DFT results

Task: estimate the optB88-vdW result for rhombohedral LuAl3O6 (space group R3, no. 146).
Answer: electron effective mass 0.39 m₀

Q: What does PET-OMat-S (machine-learned potential) give for tetragonal KLaSn2S6 (space group P4/mmm, no. 123)?
A: The polycrystalline shear modulus in the Voigt-Reuss-Hill approximation is 20.20 GPa, the modulus of elasticity (Hill average) is 53.73 GPa, the elastic stiffness c11 is 74.39 GPa, the elastic stiffness c12 is 50.59 GPa, the elastic stiffness c13 is 30.28 GPa and the elastic stiffness c33 is 102.8 GPa.

Q: What does PET-OMat-S (machine-learned potential) give for Nb2WCrN4 (space group Fmm2)?
A: The volume per atom is 10.2 Å³/atom.

Task: estimate the GGA-PBEsol result for monoclinic FeNiBP (space group Pm, no. 6) (under 8 GPa pressure).
Answer: volume per atom 9.2 Å³/atom

Q: What does GGA-PBE give for monoclinic WTiV2O8 (space group P2/m, no. 10) (-3% strain applied along the [001] axis)?
A: The DOS near EF (about ±0.4 eV) is 0.475 states/eV per atom, the spin polarization near the Fermi level is 78.69 %, the max. atomic spin moment ms is 1.390 Bohr magnetons, the strain energy per atom is 4.752 meV atom⁻¹ and the uniaxial normal stress (compression negative) is -4.476 GPa.

Task: estimate the vdW-DF-cx result for tetragonal Ba2SnPbO6 (space group P4/mmm, no. 123).
Answer: formation energy per atom -2.15 eV atom⁻¹

Q: What does MACE-MPA-0 (machine-learned potential) give for monoclinic Mo2Ti2CN (space group Pm, no. 6)?
A: The polycrystalline shear modulus in the Voigt-Reuss-Hill approximation is 85.30 GPa, the modulus of elasticity (Hill average) is 226.8 GPa, the VRH Poisson's ratio is 0.330, the longitudinal acoustic velocity (polycrystalline average) is 6.888 km s⁻¹, the polycrystalline shear wave velocity is 3.474 km s⁻¹ and the Debye temperature from elastic wave velocities is 502.6 K.

Task: estimate the r²SCAN result for monoclinic Sr2HfPbO6 (space group C2/m, no. 12) (remark: doubtful).
Answer: hole eff. mass (directional harmonic avg.) 2.167 m₀

Q: What does GGA-PBEsol give for trigonal Mn2Pd (space group P-3m1, no. 164) (remark: doubtful)?
A: The volume per atom is 11.8 Å³/atom.

Task: estimate the MS2 result for LaMn2Si2 (space group I4/mmm).
Answer: net magnetization 0.80 μ_B/atom
As measured, LaMn2Si2 (I4/mmm) has a saturation moment per atom of 0.616 μB (ThCr2Si2 type, powder, 4.2 K, at 20 kOe, Faraday method).

Q: What does LAK give for tetragonal Cu3Se2 (space group P-42_1m, no. 113)?
A: The DOS near EF (about ±0.2 eV) is 0.856 states/eV per atom.

Task: estimate the CHGNet 0.3.0 (machine-learned potential) result for tetragonal PdFe (space group P4/mmm, no. 123) (lattice parameters set to NiFe values).
Answer: softest optical mode frequency at q = 0 (negative if unstable) 200.7 cm-1

Q: What does GGA-PBEsol give for rhombohedral IrNi2Cu2 (space group R-3m, no. 166)?
A: The formation energy per atom is 0.04 eV atom⁻¹.

Q: What does DFT-LDA give for rhombohedral K4ZnBiAs (space group R3m, no. 160) (remark: doubtful)?
A: The hole eff. mass (directional harmonic avg.) is 1.508 m₀.

Task: estimate the CHGNet 0.3.0 (machine-learned potential) result for CuIn2GeO6 (space group P-6m2) (-2.4% biaxial strain in the (0001) plane).
Answer: strain energy per atom 4.186 meV atom⁻¹ and average in-plane stress (tensile positive) -2.472 GPa

Task: estimate the r²SCAN result for trigonal GaBSb2 (space group P3m1, no. 156).
Answer: DOS near EF (about ±0.2 eV) 0.073 states/eV per atom, polycrystalline shear modulus in the Voigt-Reuss-Hill approximation 46.66 GPa, modulus of elasticity (Hill average) 114.4 GPa, elastic stiffness c11 128.9 GPa, elastic stiffness c12 39.51 GPa and elastic stiffness c13 27.98 GPa